r2SCAN+rVV10 predicts that the reaction Si-CH3 + CH3OH → Si-OCH3 + CH4 of one molecule with one Si-CH3 bond in methyl-terminated OSG (SiCOH) with Me/Si ≈ 0.67 (Si27C18O45H54 cell) (for one representative 1.83 Å Si–C bond, attacked Si coordinated by 3 O and 1 C, leaving C by 3 H and 1 Si, at 108°, 111° and 113° to the breaking bond) (remark: not checked against measurements; the glass is a bond-switching model) has a pre-reactive complex energy relative to the separated reactants (free molecule and empty glass) of -0.09 eV. r2SCAN on r2SCAN+rVV10 geometries predicts that the reaction Si-N + NH3 → Si-NH2 + H-N of one molecule with one Si-N bond in amorphous hydrogenated silicon carbonitride (a-SiCN:H) containing 39 at.% hydrogen (Si36N22C28H54 model) (for one typical Si–N bond of length 1.77 Å, Si bound to 1 N and 3 C, departing N bound to 3 Si, Si–N–Si angles of 113° and 119° to this bond) (remark: not checked against measurements; the glass is a bond-switching model) has a pre-reactive complex energy relative to the separated reactants (free molecule and empty glass) of -0.25 eV. rev-vdW-DF2 on r2SCAN+rVV10 geometries gives the reaction Si-N + H2S → Si-SH + H-N of one molecule with one Si-N bond in Si44N62H26 supercell representing amorphous SiN:H with 20 at% H (one representative bond, length 1.77 Å, reacting Si center with 1 H and 3 N neighbors, departing N with 3 Si at 106° and 126° relative to the bond) (remark: not checked against measurements; the glass is a bond-switching model) a pre-reactive complex energy relative to the separated reactants (free molecule and empty glass) of 1.27 eV. rev-vdW-DF2 on r2SCAN+rVV10 geometries gives the reaction B-O + NH3 → B-NH2 + H-O of one molecule with one B-O bond in BPSG (Si28B6P4O75 model, Si:B:P = 14:3:2) (for cleavage of one 1.36 Å bond chosen for its low final-state energy, with attack on B bound to 3 O and the leaving O bridging 1 B and 1 Si at 149°) (remark: not checked against measurements; the glass is a bond-switching model) a pre-reactive complex energy relative to the separated reactants (free molecule and empty glass) of -0.93 eV.